First-principles data

With HSE, we obtain for the (11-20) surface of hexagonal Mn<sub>2</sub>IrN [No. 187] (11.9-Å-thick slab) (remark: doubtful: the result may owe much to the strain of another method's geometry) a workfunction of 3.89 eV.

Calculations on the (11-20) surface of rhombohedral NaCd<sub>4</sub>P<sub>3</sub> [No. 166] (8.6-Å-thick slab) with PBEsol+D3(BJ) yield an ionization energy of 4.42 eV.

Calculations on a boron dopant on a carbon site (B<sub>C</sub>) in monoclinic Y<sub>6</sub>C<sub>2</sub>PS<sub>3</sub> [No. 12] (1 in every 6 substituted) with TASK yield a DOS within ~0.4 eV of E<sub>F</sub> of 0.128 states/eV per atom.

With r2SCAN+D3(BJ), we obtain for a 2D sheet of monoclinic BiTe<sub>2</sub> [No. 12] (3L) an ionization energy of 4.62 eV.

With r²SCAN, we obtain for Ag substituting for Ir in L12 TaIr3 [Pm-3m] (1 in 24) a ΔE<sub>sub</sub> of 2.27 eV.

Calculations on the (101) surface of tetragonal Ti<sub>5</sub>Sb<sub>3</sub> [No. 140] (12.0-Å-thick slab) with r²SCAN yield a workfunction of 4.04 eV.

Calculations on monoclinic K<sub>2</sub>Hg<sub>2</sub>SO<sub>3</sub>Cl<sub>4</sub> [No. 11] with PBEsol+D3(BJ) yield a heat of formation of -1.60 eV per atom.

Calculations on the (110) surface of orthorhombic CdHg<sub>2</sub>Te<sub>3</sub> [No. 22] (4.5-Å-thick slab) with GGA-PBEsol yield a surface energy per unit area of 0.25 J/m².

Calculations on a neutral manganese interstitial (Mn<sub>i</sub>) in trigonal MgMnTeO<sub>6</sub> [No. 149] (27 atoms/cell) with EV93 (remark: not the ground state) yield a net spin magnetic moment per cell of 10 μ_B and a maximum site-projected spin moment of 2.684 μ_B.

Calculations on monoclinic HgZn<sub>4</sub>S<sub>2</sub>Te<sub>3</sub> [No. 8] with GGA-PBEsol yield a cell volume per atom of 25.2 A^3/atom.

With LDA, we obtain for monoclinic Cd<sub>3</sub>O<sub>2</sub>Cl<sub>2</sub> [No. 14] a calculated E<sub>g</sub> of 1.05 eV.

With r²SCAN, we obtain for V substituting for Pt in Ti3Pt [Pm-3n] (1 in 8) an a of 5.026 Å, a ⟨d⟩ from the doped site to its 12 NNs of 2.813 Å and a ΔV/V (per-atom volumes) of 0.227 %.